Computed values

Q: What does optB88-vdW//rev-vdW-DF2 give for NiCp(NO) adsorbed on Ni-terminated δ-Ni2Si(100) (axes b < a < c) precovered with 22.9 Ni per nm² (1.05 nm² cell) (remark: the same calculation in rev-vdW-DF2 missed its lab check on clean surfaces; an adsorbate's ring lies on the surface, and has nearly left its metal)?
A: The change in adsorption energy from the clean surface (positive if weaker) is -0.86 eV.